Calculated properties

With r²SCAN, we obtain for YbTaRu2 [P4/mmm] a 5d orbital population per Yb atom (occupied states) of 2.1, a band center ε_5d − EF of occupied Yb states of -2.35 eV, a 4f orbital population per Yb atom (occupied states) of 13.4, a band center ε_4f − EF of occupied Yb states of -1.08 eV, a 5d orbital population per Ta atom (occupied states) of 3.6 and a band center ε_5d − EF of occupied Ta states of -3.28 eV.